Computed values

Q: What does PET-MAD-S 1.6 (machine-learned potential) give for Al6ZnY2 [C2/m]?
A: The incompressibility is 74 GPa.

Task: estimate the PET-OMat-S (machine-learned potential) result for VNbY2O8 [I-4].
Answer: incompressibility 134 GPa

Task: estimate the PBEsol result for ZrTa2Hf3 [P4/mmm].
Answer: incompressibility 123 GPa

Q: What does PBEsol give for MoNb3CN2 [Imm2]?
A: The incompressibility is 302 GPa.

Q: What does PBEsol give for B3 BeS?
A: The incompressibility is 97 GPa.
As measured, BeS (F-43m) has a bulk modulus of 105 GPa.

Task: estimate the PBEsol result for SnAgF3 [P1].
Answer: incompressibility 34 GPa

Q: What does PET-OMAD-S (machine-learned potential) give for HfCuScS4 [Imma]?
A: The incompressibility is 85 GPa.

Task: estimate the PBEsol result for Nb4CN [P-3m1].
Answer: incompressibility 243 GPa

Task: estimate the PBEsol result for RhLiAgNaH6 [F-43m].
Answer: incompressibility 61 GPa

Task: estimate the PBEsol result for Mg2Cd3Se5 [I-4m2].
Answer: incompressibility 50 GPa

Task: estimate the PBEsol result for Al2RuZr [F-43m].
Answer: incompressibility 159 GPa

Q: What does PBEsol give for Pb4S3Se [C2/m]?
A: The incompressibility is 58 GPa.

Q: What does PBEsol give for CdBaB2O5 [C2]?
A: The incompressibility is 48 GPa.

Q: What does SevenNet-0 (machine-learned potential) give for GaPdSc [Cmcm]?
A: The incompressibility is 113 GPa.

Task: estimate the PBEsol+D3(BJ) result for BSeF [Amm2].
Answer: incompressibility 19 GPa

Q: What does PBEsol give for Sc2MgGeN4 [I-42m]?
A: The incompressibility is 146 GPa.